{"formula": "defect complex V_O + 2 F near the heterointerface of a monoclinic HfO2(001) film on amorphous SiO2", "case": "0.8 Å from interface 2 in m-HfO2", "xc": "r²SCAN", "remark": "one site in one model; a lower state of another sort isn't counted; not checked against measurements", "passivation reaction energy (negative if exothermic) exchanging atoms with F2 molecules (Fermi level at mid-gap of monoclinic HfO2) [eV]": -9.87, "passivation reaction energy (negative if exothermic) from 2 HF, releasing H2 (Fermi level at mid-gap of monoclinic HfO2) [eV]": -4.23}
{"formula": "HfB2", "sg": "P6/mmm", "case": "Fe dopant on a Hf site, rich limits from the elemental reference phases or the onset of spontaneous vacancy formation, neglecting secondary compound phases", "xc": "optB86b-vdW on r2SCAN geometries", "remark": "not checked against measurements; may not be converged with the cell's size", "solution energy (Hf-rich, Fe from bulk Fe) [eV]": 3.90, "solution energy (B-rich, Fe from bulk Fe) [eV]": 0.78}